First-principles data

1. TiIr2In (I4/mmm, #139), at the lattice parameters of HfIr2In: r2SCAN meta-GGA (remark: doubtful) Drude plasma energy ħω_p averaged over directions 4.688 eV, Drude plasma frequency for light polarized in the basal plane 2.037 eV, directionally averaged resistivity–mean free path product 16.01 10⁻¹⁶ Ω m², bulk resistivity × MFP, basal plane 77.25 10⁻¹⁶ Ω m²
2. L12 CrPt3 (Pm-3m), +0.75% biaxial strain in the (001) plane: DFT (PBEsol) lowest q = 0 optical phonon frequency ν_opt (minus sign if imaginary) 120.1 cm⁻¹
3. Sc2SiGe (Amm2, #38), +1.12% [010]/[001] shear strain: r2SCAN meta-GGA lowest q = 0 optical phonon frequency ν_opt (minus sign if imaginary) 152.9 cm⁻¹
4. ZnMoN2 (P63/mmc, #194), (0001) in-plane biaxial strain of +1%: DFT (PBEsol) strain energy 3.358 meV atom⁻¹, average in-plane normal stress (+ tensile, − compressive) 6.324 GPa